| Crystal | System | Theory | Remark | ⟨E⟩ − E_VBM of the lowest minority-spin Fe d conduction-band level [eV] | Bottom of the lowest minority-spin Fe d level in the conduction band, above the valence band edge [eV] | Lowest minority-spin Fe d CB resonance, upper edge above Ev [eV] | Occupancy of the lowest Fe d level in the conduction band, minority spin [%] | Share on Fe of the lowest minority-spin Fe d level in the conduction band [%] |
|---|---|---|---|---|---|---|---|---|
| Fe-substituted 2H-WS2 (P63/mmc, 4.17% of W replaced, N_Fe = 7.7×10²⁰ cm⁻³) | bulk layered solid, neutral supercell doping, frozen undoped r2SCAN+rVV10 lattice, site point group -6m2, scalar-relativistic (no SOC) | TASK on r2SCAN+rVV10 geometries | not checked against measurements; another form is close in energy, and other methods may prefer it; the valence band edge is ill-defined | 1.54 | 1.23 | 1.78 | 0.0 | 54 |